At the LDA level, trigonal Cl6 Mn2 Pb1 (P-31m, trigonal) (+2% [0001] uniaxial strain) shows a net spin moment of 1.11 Bohr magnetons per atom.